DFT results

MgGa12 [Im-3], (001) surface, 7.7 Å film
functional: DFT-PBEsol
work function φ: 4.1 eV